Calculated properties

thermal (plasma-free) ALD of Mo on Mo(110), MoCl$_{4}$ + Zn(C$_{2}$H$_{5}$)$_{2}$ chemistry, doses: 10 Pa for 2 s then 100 Pa for 10 s, with 5 s purges; a mean-field microkinetic model on rev-vdW-DF2 (worse than guessing on published processes) (remark: this model missed its lab check; no growth of Mo, with solid C favoured; that may be false, as this functional puts deposition too far uphill); net Mo growth per cycle (100 °C) 0.00 atoms/nm²; net Mo growth per cycle (200 °C) 0.00 atoms/nm²; net Mo growth per cycle (300 °C) 0.00 atoms/nm²; net Mo growth per cycle (400 °C) 0.00 atoms/nm²
thermal atomic layer deposition of MoSi$_{2}$ on Si-terminated tetragonal MoSi$_{2}$(112) using Mo((CH$_{3}$)$_{3}$CN)2(N(CH$_{3}$)$_{2}$)2 followed by SiH$_{2}$I$_{2}$, doses: 10 Pa for 2 s then 100 Pa for 10 s, with 5 s purges; a mean-field microkinetic model on r2SCAN+rVV10//rev-vdW-DF2 (worse than guessing on published processes) (remark: this model missed its lab check; growth from the precursor alone may be false; the model has no sink for the precursor's carbon, so any that stays limits growth; saturation is unsure, as dense layers rebuild the surface; no growth of MoSi2, with solid Si3N4 favoured; that may be false, as this functional puts deposition too far uphill; the precursor alone deposits more if its residues can form a compound; not yet steady); net Mo growth per cycle (300 °C) 0.00 atoms/nm²; net Si growth per cycle (300 °C) 0.00 atoms/nm²